Simulation summary

SnPbSSe (space group Pm), -2.25% uniaxial strain along [010]
functional: TPSS
average electron effective mass: 0.18 mₑ

monoclinic AlCuCl2Br2 (space group Cm, no. 8), -2% uniaxial strain along [010]
functional: PBE+D3(BJ)
average electron effective mass: 0.39 mₑ